DFT results

| compound | symmetry | system | functional | result |
|---|---|---|---|---|
| PtSe | R-3m | - | r2SCAN+rVV10 | exfoliation energy (E_exf) 40.7 meV/Å^2; exfoliation energy per atom 124 meV/atom; N(EF) of the monolayer 0.58 per eV per atom; Φ_monolayer 5.18 eV; monolayer thickness excluding van der Waals radii 3.87 Å |
| Ce2SiBr2 | R-3m | - | r2SCAN+rVV10 | exfoliation energy (E_exf) 12.2 meV/Å^2; exfoliation energy per atom 40 meV/atom; monolayer ionization potential 4.52 eV; electron affinity of an isolated layer 4.37 eV |
| InSbS4 | P2/m | - | r2SCAN+rVV10 | exfoliation energy (E_exf) 16.8 meV/Å^2; exfoliation energy per atom 66 meV/atom; monolayer ionization potential 6.66 eV |
| strontium rhodium germanide (SrRhGe) | P4/nmm | - | r2SCAN+rVV10 | exfoliation energy (E_exf) 54.0 meV/Å^2; exfoliation energy per atom 155 meV/atom; N(EF) of the monolayer 0.84 per eV per atom; Φ_monolayer 2.71 eV; net moment μ_net of the free-standing layer 0.44 μB per formula unit |
| zirconium selenide (ZrSe2) | P-6m2 | layer: kind 3 of 3 | r2SCAN+rVV10 | exfoliation energy (E_exf) 16.7 meV/Å^2; exfoliation energy per atom 67 meV/atom; exfoliation energy relative to a lower-energy bulk stacking 17.8 meV/Å^2; monolayer ionization potential 5.98 eV |
| nickel vanadium selenide (NiVSe4) | P2/m | - | r2SCAN+rVV10 | exfoliation energy (E_exf) 21.9 meV/Å^2; exfoliation energy per atom 75 meV/atom; exfoliation energy relative to a lower-energy bulk stacking 23.5 meV/Å^2; N(EF) of the monolayer 0.28 per eV per atom; Φ_monolayer 5.46 eV |
| FeSO3·3H2O | P21/c | - | r2SCAN+U+rVV10 | exfoliation energy (E_exf) 41.5 meV/Å^2; exfoliation energy per atom 53 meV/atom; exfoliation energy without layer relaxation 61.8 meV/Å^2; monolayer ionization potential 4.57 eV |
| HfTi2Se6 | P-31m | - | r2SCAN+rVV10 | exfoliation energy (E_exf) 20.6 meV/Å^2; exfoliation energy per atom 78 meV/atom; monolayer ionization potential 5.48 eV |